Simulation summary

am-InGaZnO₄ with a surface OH concentration of 6.9 per nm², Sn atom (in C4H12N2Sn; bonded to 2 N, and to 2 O of the surface) of the adsorbed product of the step O-H* + O-Sn(NMe2)3* → (O)2Sn(NMe2)2* + HNMe2 (earlier: Sn(NMe2)4 binds at O-H and loses NMe2 as HNMe2), adsorption density 0.86 nm⁻² / HSE06 ΔSCF on r2SCAN+rVV10 geometries (remark: not checked against measurements; one small patch, and a learned potential made the glass; the surface is metastable, as it has a lower form; the product may have lower forms) / core-level Sn 3d5/2 binding-energy shift relative to Sn bonded to 4 N in gaseous Sn(NMe2)4 -0.52 eV